DFT-PBEsol gives ordered AgBr$_{0.2}$I$_{0.8}$ (I4/mmm, tetragonal) a minimum optical phonon frequency ω$_{min}$ at the Γ point (imaginary modes negative) of 17.04 cm-1, an average high-frequency dielectric constant of 7.907 and a directionally averaged long-wavelength refractive index of 2.812.

DFT-HSE06 predicts that Ti$_2$CuSn (P4/mmm, tetragonal) has a minimum optical phonon frequency ω$_{min}$ at the Γ point (imaginary modes negative) of 118.8 cm-1.

PET-MAD-S 1.6 (machine-learned potential) gives ordered Ba$_{0.5}$Sr$_{0.5}$Zn (P4/mmm, tetragonal) a minimum optical phonon frequency ω$_{min}$ at the Γ point (imaginary modes negative) of 78.89 cm-1.

DFT-PBEsol predicts that ordered AlP$_{0.5}$As$_{0.5}$ (P$\bar{4}$m2, tetragonal) (pressurized to 4 GPa) has a minimum optical phonon frequency ω$_{min}$ at the Γ point (imaginary modes negative) of 102.6 cm-1.

DFT-PBEsol predicts that Sm2O2S (P-3m1) has a minimum optical phonon frequency ω$_{min}$ at the Γ point (imaginary modes negative) of 103.6 cm-1.

DFT-r2SCAN gives ordered In$_{0.2}$Ga$_{0.8}$P$_{0.4}$As$_{0.6}$ (R3m, rhombohedral) (pressurized to 1 GPa) a minimum optical phonon frequency ω$_{min}$ at the Γ point (imaginary modes negative) of 43.28 cm-1.

CHGNet 0.3.0 (machine-learned potential) gives brookite TiO$_2$ (Pbca, orthorhombic) (applied [100]–[001] shear of +6.75%) a minimum optical phonon frequency ω$_{min}$ at the Γ point (imaginary modes negative) of 83.05 cm-1.

DFT-PBEsol gives ordered HfAuIn$_{0.25}$Ga$_{0.75}$ (P$\bar{4}$3m, cubic) (pressurized to 2 GPa) a minimum optical phonon frequency ω$_{min}$ at the Γ point (imaginary modes negative) of 81.76 cm-1.

DFT-PBEsol predicts that L21 ZrPd$_2$Sn has a minimum optical phonon frequency ω$_{min}$ at the Γ point (imaginary modes negative) of 85.34 cm-1.

DFT-PBEsol predicts that Sr$_2$As$_2$O$_2$Te$_3$ (C2/m, monoclinic) has a minimum optical phonon frequency ω$_{min}$ at the Γ point (imaginary modes negative) of 33.68 cm-1.

DFT-PBEsol predicts that Be2HgZnSe4 (P3m1) has a minimum optical phonon frequency ω$_{min}$ at the Γ point (imaginary modes negative) of 23.26 cm-1.

DFT-PBEsol gives HfTa2W3 (P-3m1) a minimum optical phonon frequency ω$_{min}$ at the Γ point (imaginary modes negative) of 109.9 cm-1, an e-ph resistivity at 300 K (I ∥ ab) of 15.47 μΩ·cm, a phonon-limited resistivity along the c axis at 300 K of 17.85 μΩ·cm, an EPC constant λ of 0.628 and an electronic mean free path at T = 300 K of 5.037 nm.

AM05 gives Mg4PdAg (P4/mmm) a minimum optical phonon frequency ω$_{min}$ at the Γ point (imaginary modes negative) of 64.49 cm-1.

DFT-r2SCAN predicts that Sn$_3$Pb$_3$Si$_2$ (P3m1, trigonal) (-0.5% equibiaxial strain in (0001)) has a minimum optical phonon frequency ω$_{min}$ at the Γ point (imaginary modes negative) of 19.72 cm-1.

DFT-r2SCAN predicts that Ag$_2$Rh$_5$ (I4/mmm, tetragonal) has a minimum optical phonon frequency ω$_{min}$ at the Γ point (imaginary modes negative) of 65.90 cm-1.

DFT-PBEsol predicts that CsF3 (R-3m) has a minimum optical phonon frequency ω$_{min}$ at the Γ point (imaginary modes negative) of 93.64 cm-1, an average high-frequency dielectric constant of 2.876, a directionally averaged long-wavelength refractive index of 1.696 and a birefringence n$_∥$ − n$_⊥$ relative to the optic axis of 0.670.

DFT-r2SCAN predicts that ZnAl2SiN4 (I-42m) (on the lattice of ZnAl2GeN4) has a minimum optical phonon frequency ω$_{min}$ at the Γ point (imaginary modes negative) of 206.7 cm-1, an average high-frequency dielectric constant of 4.661, a directionally averaged long-wavelength refractive index of 2.159 and a birefringence n$_∥$ − n$_⊥$ relative to the optic axis of -0.024.

DFT-PBEsol gives Sn$_2$PbSi$_5$ (Cmm2, orthorhombic) (remark: metallic, and in good metals electrons carry most of the heat; the lattice part leaves out scattering by electrons, so may be too high) a minimum optical phonon frequency ω$_{min}$ at the Γ point (imaginary modes negative) of 31.54 cm-1, a direction-averaged lattice contribution to the thermal conductivity at 300 K of 10.29 W m⁻¹ K⁻¹ and a mean phonon thermal conductivity κ$_{ph}$ at 300 K, excluding phonon-isotope scattering of 10.68 W m⁻¹ K⁻¹.

rVV10 predicts that VHgBr4 (C2/m) (remark: not the ground state) has a minimum optical phonon frequency ω$_{min}$ at the Γ point (imaginary modes negative) of 37.74 cm-1.

PET-OMat-S (machine-learned potential) gives YPt$_2$Cu (P4/mmm, tetragonal) a minimum optical phonon frequency ω$_{min}$ at the Γ point (imaginary modes negative) of 103.0 cm-1.

DFT-r2SCAN predicts that GdSnN (P4/nmm, tetragonal) (pressurized to 0.5 GPa) has a minimum optical phonon frequency ω$_{min}$ at the Γ point (imaginary modes negative) of 29.55 cm-1.

GFN1-xTB (tight binding) gives ordered PbSe$_{0.5}$S$_{0.25}$Te$_{0.25}$ (Cm, monoclinic) (+2% strain along [001], no Poisson relaxation) a minimum optical phonon frequency ω$_{min}$ at the Γ point (imaginary modes negative) of 25.77 cm-1.

DFT-r2SCAN predicts that Zr2Si (I4/mcm) (on the lattice of Zr2Ge) has a minimum optical phonon frequency ω$_{min}$ at the Γ point (imaginary modes negative) of 135.4 cm-1.

r2SCAN+D3(BJ) predicts that TiReS$_3$Se (P3m1, trigonal) has a minimum optical phonon frequency ω$_{min}$ at the Γ point (imaginary modes negative) of 32.57 cm-1.

DFT-r2SCAN predicts that Ca$_2$GeSe$_4$ (Ama2, orthorhombic) (keeping the Sr$_2$GeSe$_4$ lattice) has a minimum optical phonon frequency ω$_{min}$ at the Γ point (imaginary modes negative) of -34.64 cm-1, an average high-frequency dielectric constant of 5.429 and a directionally averaged long-wavelength refractive index of 2.330.

DFT-r2SCAN predicts that LuGaSe2 (R-3m) has a minimum optical phonon frequency ω$_{min}$ at the Γ point (imaginary modes negative) of 23.52 cm-1.

DFT-PBEsol gives InGa$_4$As$_4$Bi (Imm2, orthorhombic) a minimum optical phonon frequency ω$_{min}$ at the Γ point (imaginary modes negative) of 31.81 cm-1, a direction-averaged lattice contribution to the thermal conductivity at 300 K of 8.104 W m⁻¹ K⁻¹ and a mean phonon thermal conductivity κ$_{ph}$ at 300 K, excluding phonon-isotope scattering of 8.160 W m⁻¹ K⁻¹.

DFT-PBEsol predicts that BaCa3Se4 (P4/mmm) (at 4 GPa) has a minimum optical phonon frequency ω$_{min}$ at the Γ point (imaginary modes negative) of 43.70 cm-1, an average high-frequency dielectric constant of 6.032, a directionally averaged long-wavelength refractive index of 2.456 and a birefringence n$_∥$ − n$_⊥$ relative to the optic axis of 0.004.

DFT-PBEsol gives YCu$_4$Zn$_2$ (I4/mmm, tetragonal) a minimum optical phonon frequency ω$_{min}$ at the Γ point (imaginary modes negative) of 102.5 cm-1.

DFT-PBEsol gives CaTlSbBr$_2$F$_4$ (C2, monoclinic) a minimum optical phonon frequency ω$_{min}$ at the Γ point (imaginary modes negative) of -41.56 cm-1, an average high-frequency dielectric constant of 3.592 and a directionally averaged long-wavelength refractive index of 1.895.

B3LYP gives ordered Ga$_{0.75}$Al$_{0.25}$P$_{0.5}$Sb$_{0.5}$ (Cmm2, orthorhombic) (+3% [001] uniaxial strain) a minimum optical phonon frequency ω$_{min}$ at the Γ point (imaginary modes negative) of 77.97 cm-1.

vdW-DF3-opt2 gives hexagonal-diamond Ge (P6$_3$/mmc, hexagonal) ((11$\bar{2}$0) biaxial strain, ε$_∥$ = +2.4%, ε$_⊥$ = 0) a minimum optical phonon frequency ω$_{min}$ at the Γ point (imaginary modes negative) of 43.46 cm-1.